DFT results

Compound & Case & Functional & Remark & Transition level above valence band of Al0.25Ga0.75N (-1/-2) [eV] \\
\hline
N dangling bond plus added F (two Si back-bonds) near the Si$_3$N$_4$/Al$_{0.25}$Ga$_{0.75}$N polar-face interfaces & N-face (000$\bar{1}$) Al$_{0.25}$Ga$_{0.75}$N/a-Si$_3$N$_4$ interface 2, 4.6 Å into the Si$_3$N$_4$ & TASK & one site in one model; a lower structure may be missing; the passivant doesn't stay bonded at the defect; the defect moves or rebonds away from this site; the same calculation in HSE06 missed its lab check & 2.51 \\